Simulation summary

crystal & space group & functional & energy of mixing from TaAl3 and WAl3 in the I4/mmm structure [meV/atom] \\
\hline
Al6 Ta1 W1 & #65 & RPA@r²SCAN & -4.325 \\